Simulation summary

## La2Rh4AuSn3 (P-4m2)
DFT (r2SCAN) results
resistivity times mean free path along worst axis: 41.2 ×10⁻¹⁶ Ω m²

## F₂K₂O₂ (P2₁/c)
DFT (r2SCAN) results
site moments (O): 0.57 μB

## CoNi₅Rh₂ (I4/mmm)
DFT (r2SCAN) results
volume: 12 Å³/atom

## BiKLiTl (R3m)
r2SCAN+rVV10 shifted to the HSE06 gap results
refractive index at long wavelengths: 3.55
electronic permittivity: 12.6
refractive index at 589 nm: 4.43
birefringence at long wavelengths: 0.295
birefringence at 589 nm: 1.083
onset of direct absorption at 1 per μm: 1.22 eV

## MgP₂Pt₇Sn₂ (I4/mmm)
DFT (r2SCAN) results
volume: 18 Å³/atom

## Au₃GaSn (P2₁/m)
DFT (r2SCAN) results
mean Bader charge (Au): -0.49 e
mean Bader charge (Ga): 0.70 e
mean Bader charge (Sn): 0.77 e

## CLa (C2/m)
r2SCAN+rVV10 results
plasma frequency: 2.97 eV
rms Fermi velocity: 4.04 ×10⁵ m/s
resistivity times mean free path: 23.9 ×10⁻¹⁶ Ω m²
lowest plasma frequency: 2.48 eV
highest plasma frequency: 3.57 eV
resistivity times mean free path along best axis: 18.1 ×10⁻¹⁶ Ω m²

## H₂MnO₇P₂ (C2/c)
r2SCAN+U results
mean Bader charge (Mn): 1.65 e
mean Bader charge (H): 0.67 e
mean Bader charge (P): 3.88 e
mean Bader charge (O): -1.54 e